{"compound": "SiGe (F-43m) with P on 3.7% of the Si sites (8.7×10²⁰ cm⁻³)", "system": "ordered alloy, periodic array of neutral dopants, at the undoped r2SCAN lattice, no spin-orbit coupling", "method": "r2SCAN", "remark": "not checked against measurements", "number of delocalised electrons contributed per dopant": 1}
{"compound": "hexagonal ZnO (P63mc) in which Ga substitutes for 1.39% of the Zn (dopant concentration 5.9×10²⁰ cm⁻³)", "system": "periodically doped with neutral impurities, r2SCAN cell parameters from before doping, excluding SOC", "method": "LAK on r²SCAN geometries", "remark": "not checked against measurements", "number of delocalised electrons contributed per dopant": 1}